Compound, Case, Method, Remark, Result
(2×1)-reconstructed Si(100) surface with each dimer atom capped by one H, "Al atom (in AlCl2; bonded to 2 Cl, and to Si of the surface) of the adsorbed product of the step Si-H* + AlCl3 → Si-AlCl2* + HCl, surface concentration Γ = 0.85 nm⁻²", r2SCAN+rVV10, the product may have lower forms, bonded Al–Cl distance 2.09 Å; adsorbate–surface Al–Si bond length 2.41 Å; height h above the top non-H atom of the adsorbate-free slab 2.2 Å
amorphous SiO2 with 4.1 OH per nm², "Al atom (in AlCl; bonded to Cl, and to 3 O of the surface) of the adsorbed product of the step O-H* + O-AlMeCl* → (O)2AlCl* + CH4 (earlier: AlMe2Cl monomer binds at O-H and loses Me as CH4), coverage 0.69 per nm²", r2SCAN+rVV10, "one small patch, and a learned potential made the glass; the surface is metastable, as it has a lower form; the product may have lower forms", bonded Al–Cl distance 2.11 Å; minimum adsorbate–substrate bond length d(Al–O) 1.73 Å; longest Al–O bond length to the surface 1.98 Å; height h above the top non-H atom of the adsorbate-free slab -0.3 Å